First-principles data

ωB97X-D3(BJ) run on gaseous InBr3(thf)⁺, doublet, cation of: tribromo(tetrahydrofuran)indium finished: shortest In-Br distance (center to ligand) = 2.381 Å, longest In-Br distance (center to ligand) = 2.523 Å, In-O distance = 2.118 Å, smallest Br-In-Br angle = 71 degrees, largest Br-In-Br angle = 133 degrees, smallest Br-In-O angle = 102 degrees